According to PET-MAD-S 1.6 (machine-learned potential), the KSbO3 (11-20) surface in R-3, no. 148 (film thickness 10.8 Å) has a γ_surf of 0.77 J/m^2.
According to LDA, a sheet of GeS2 in P42/nmc (2 layers) has an E_vac − E_CBM of 4.71 eV.